DFT results

Within PET-MAD-S 1.6 (machine-learned potential), NaZn2AlSeS3 [Cm] is found to have a compression modulus of 57 GPa.

Within PBEsol+DMFT, AgCo4MnTe5Se3 [Cm] is found to have a largest screened d-shell local moment in the paramagnetic phase of 3.842 μ_B and a largest instantaneous d-shell magnetic moment of 3.947 μ_B.

CoNiMn2 [P4/mmm] was studied in DFT-r2SCAN, where its magnetization M equals 2.27 μB/atom.

Within DFT-r2SCAN, the (110) surface of NiTaO4 [I41md] (4.6 Å thick film) is found to have an ionisation energy of 7.64 eV.

Within DFT-HSE06, Ga substituting for Zr in monoclinic ZrO2 [P21/c] (1 in 8) is found to have a highest spin magnetic moment among all atomic sites of 0.576 μ_B.

The (110) surface of HfTe4 [P4/mcc] (13.8 Å thick film) was studied in r2SCAN+rVV10, where its E_surf equals 0.29 J/m2.

YRhBi2 [P4/nmm] was studied in DFT-HSE06, where its density of states within about 0.2 eV of the Fermi energy equals 0.511 states/eV per atom.

Within SevenNet-0 (machine-learned potential), the neutral arsenic vacancy (V_{As}) (next to 6 Ca and 3 Cu) in CaCuAs [P31m] (relative to the pure elements, supercell of 27 atoms) is found to have an E_f of 2.04 eV.